Computed values

r²SCAN+rVV10 predicts that rhombohedral TaNiSi4 (R-3m) has an average volume per atom of 15 Å3/atom.
HSE predicts that YScO4 (Cm) (at 9 GPa) has a longest Y–neighbour distance in the first coordination sphere of 2.331 angstrom and a ΔV/V0 of -4.637 %.
PET-OMat-S (machine-learned potential) predicts that monoclinic CdHg3Te3Se (Cm) has an aggregate shear-wave velocity VS of 1.425 km s⁻¹ and an elastic Debye temperature θD of 145.2 K.
HSE predicts that hexagonal TiB2 (under uniaxial strain of -0.75% in the [11-20] direction) (remark: without LO-TO splitting) has a top zone-centre optical mode of 944 cm-1.
HSE06+BSE predicts that akimotoite (MgSiO3) (R-3) has an index of refraction n at a wavelength of 589 nm accounting for electron-hole attraction of 1.792. Measurements on MgSiO3 (clinoenstatite) find a refractive index of 1.654 (at 589 nm, single listed index).
PET-OMat-S+D3(BJ) (machine-learned potential) gives HfTi2SiC4 (P3m1) an average volume per atom of 13 Å3/atom.
r²SCAN gives orthorhombic K2NaI3 (Immm) a me* of 0.33 m_e.
GGA-PBEsol predicts that hexagonal Nb3Co2Al3 (P-62m) has a bulk elastic modulus of 169 GPa.
DFT-LDA predicts that antifluorite Li2S has a calculated minimum direct band gap of 4.418 eV.
GGA-PBEsol predicts that monoclinic CsCuF5 (C2/m) (with the lattice vectors of CsAgF5) (remark: doubtful) has a mean nearest-neighbor separation of 2.019 angstrom.
r²SCAN+D3(BJ) predicts that monoclinic Zr2S3Se (C2/m) (remark: doubtful) has a me* of 0.49 m_e.
LAK predicts that CuAlSnSe4 (I-4) has a calculated minimum direct band gap of 1.145 eV.
GGA-PBEsol predicts that rhombohedral ZnHfAs2 (R-3m) has an enthalpy of formation of -0.4 eV/atom.
r²SCAN predicts that tetragonal CdZn3Te4 (P-4m2) has a lowest ω_opt(Γ) (< 0 if imaginary) of 38.01 cm-1, a direction-averaged optical dielectric constant of 7.797 and a static refractive index n(0) averaged over directions of 2.792.
r²SCAN gives orthorhombic Cs2K3NaH4Br2 (Amm2) a lowest ω_opt(Γ) (< 0 if imaginary) of 35.10 cm-1, a direction-averaged optical dielectric constant of 2.399 and a static refractive index n(0) averaged over directions of 1.549.
r²SCAN gives hexagonal YTlSSe (P-6m2) (under uniaxial strain of -3.6% in the [0001] direction) a lowest ω_opt(Γ) (< 0 if imaginary) of 37.33 cm-1, a direction-averaged optical dielectric constant of 6.971, a static refractive index n(0) averaged over directions of 2.640 and a birefringence Δn (ne − no) of 0.091.
GGA-PBEsol predicts that LiS (P-1) has a lowest ω_opt(Γ) (< 0 if imaginary) of 175.3 cm-1, a direction-averaged optical dielectric constant of 6.055 and a static refractive index n(0) averaged over directions of 2.461.
r²SCAN predicts that orthorhombic VMo5 (Cmmm) has an average volume per atom of 15 Å3/atom.
MS-B86bl predicts that orthorhombic BaSrSnGe (Amm2) has an average volume per atom of 35 Å3/atom.
r²SCAN gives rhombohedral PbCdSe2 (R-3m) (under uniaxial strain of +1% in the [0001] direction) an average volume per atom of 26 Å3/atom.
BEEF-vdW predicts that rhombohedral SiBiSe3 (R-3) has a Voigt–Reuss–Hill shear modulus of 8.55 GPa, a Hill Young's modulus EH of 22.11 GPa, a C11 of 62.15 GPa, a C12 of 23.33 GPa and a C13 of 5.14 GPa.
DSH gives tetragonal KBO2 (I-42d) a calculated minimum direct band gap of 10.41 eV.
OFR2 predicts that orthorhombic PtSiGe (Pmn21) has a calculated Eg of 0.0 eV.
HSE predicts that tetragonal BeSiBi2 (I-42d) has an average volume per atom of 27 Å3/atom.
DFT-LDA predicts that orthorhombic TaCo5 (Cmmm) (with the lattice vectors of TaRh5) has a magnetic moment of 1.0 Bohr magnetons per atom.
GGA-PBEsol gives Cd4HgTe5 (R3m) (at 8 GPa) an average volume per atom of 30 Å3/atom.
GGA-PBEsol predicts that monoclinic Cs2Ga2As2O (C2/m) has an elastic Debye temperature θD of 219.1 K.
GGA-PBEsol gives rhombohedral Sr2LaTaSe6 (R-3) an elastic Debye temperature θD of 205.2 K.
DFT-LDA predicts that rhombohedral GeSi9 (R3m) has a hole effective mass mh* harmonically averaged over directions of 0.203 m_e.
HSE06+D3 predicts that rhombohedral Cu2TeBr6 (R-3) (under uniaxial strain of +2.4% in the [1-100] direction) (remark: doubtful: the cell may not be fully relaxed) has a σ_uniaxial (tensile > 0) of 0.590 GPa.
HSE predicts that hexagonal BaCuGa (P-6m2) (remark: without LO-TO splitting) has a top zone-centre optical mode of 144 cm-1.
r²SCAN+SOC predicts that Nb6IrPd (I4/mmm) has an average volume per atom of 17 Å3/atom.